Computed values

Task: estimate the BLYP result for a Zn atom occupying a Ni lattice site (ZnNi) (site 2 of 3) in Sr2Ni4Ga3Sn in C222 (sublattice concentration 1/12).
Answer: N(E) within ~0.4 eV of E_F 0.593 states/eV per atom

Task: estimate the LDA (VWN) result for TaVGe in P-62m.
Answer: net magnetization 0.29 μ_B/atom

Task: estimate the HSE06 result for the (010) surface of Y6AuSe5 in C2/m (6.1 Å thick).
Answer: theoretical band gap E_g 0.00 eV

Q: What does PBEsol give for Hf2Mn3Ga in R-3m?
A: The N(E) within ~0.4 eV of E_F is 1.110 states/eV per atom.

Q: What does PBEsol give for a neutral Pd vacancy (4-fold site) in Sr2PtPd3Ga4 in P-4m2 (30-atom cell)?
A: The N(E) within ~0.4 eV of E_F is 0.493 states/eV per atom.

Q: What does WC give for the (010) surface of LaYCo2 in Amm2 (8.0 Å thick) (remark: doubtful: it includes the strain energy of another functional's geometry)?
A: The surface energy γ is 1.47 J/m².

Q: What does r2SCAN give for the (001) surface of Ca3Pd2As4 in C2/m (16.1 Å film)?
A: The N(E) within ~0.2 eV of E_F is 0.440 states/eV per atom.

Task: estimate the r2SCAN+rVV10 result for a freestanding sheet of NbSe2IBr in P-1 (2-layer slab).
Answer: ionization potential (IP) 5.41 eV

Q: What does LDA give for an As atom occupying a N lattice site (AsN) in Ag3NO3Se in R3c (sublattice concentration 1/4)?
A: The theoretical largest E_g near the Fermi energy is 0.508 eV and the theoretical E_gap (HOMO-LUMO) is 0.508 eV.

Q: What does PET-MAD-S 1.6 (machine-learned potential) give for the (110) surface of Cd2SeTe in I-42d (8.9 Å thick)?
A: The surface energy γ is 0.31 J/m².

Q: What does SCAN give for S substituting for O (site 2 of 3) in Li2FeAlO4 in Pmn21 (1 in 16)?
A: The total spin moment per cell is 20 μB and the maximum local spin moment is 4.057 μB.

Task: estimate the HSE12 result for the (100) surface of Ga6PAs5 in C2 (17.9 Å thick).
Answer: theoretical lowest direct bandgap 1.759 eV

Q: What does PBEsol give for Au3Ge in P63/mmc?
A: The formation energy from the elements is 0.05 eV per atom.

Task: estimate the PBEsol result for Ti4Ge2SnPb in P2/m.
Answer: V/N 19.0 Å³ per atom

Q: What does HSEsol give for the (11-20) surface of Pb2SeTe in R3m (6.5 Å thick)?
A: The E_vac − E_CBM is 3.52 eV.

Q: What does HSE06 give for TiAl2 in P63/mmc (remark: doubtful: it includes the strain energy of another functional's geometry)?
A: The formation energy from the elements is -0.38 eV per atom.

Task: estimate the PBEsol result for As substituting for Sn in LaIrSn in P31m (1 in 9).
Answer: substitutional energy -0.08 eV

Q: What does r2SCAN give for Na2BiSbO4 in C2?
A: The unit-cell parameter a is 7.498 Å, the length of lattice vector b is 7.382 Å and the lattice constant c is 5.722 Å.

Q: What does LDA give for Ge8SnSe7 in P1 (close pair) (remark: doubtful: it includes the strain energy of another functional's geometry)?
A: The energy of the pair relative to the two isolated defects is -0.506 eV.

Task: estimate the TM result for the (11-20) surface of SrAuAs in P63/mmc (6.7 Å thick) (remark: doubtful: it includes the strain energy of another functional's geometry).
Answer: surface energy γ 0.95 J/m²

Q: What does HSE06 give for a Ga atom occupying a Hg lattice site (GaHg) in beta-HgB4O7 (sublattice concentration 1/4)?
A: The substitutional energy is -1.39 eV.

Task: estimate the PBEsol result for neutral B in an interstitial position (B_i) in Fe3GaGe2 in P6/mmm (periodic cell with 36 atoms).
Answer: N(E) within ~0.4 eV of E_F 0.681 states/eV per atom, spin polarization near E_F -51.45 % and maximum local spin moment 1.588 μB

Task: estimate the r2SCAN+rVV10 result for the (010) surface of Ta2VO6 in C2/m (5.6 Å thick).
Answer: net magnetization 0.33 μ_B/atom

Task: estimate the WC result for InGa2AlP2N2 in P2.
Answer: N(E) within ~0.4 eV of E_F 0.087 states/eV per atom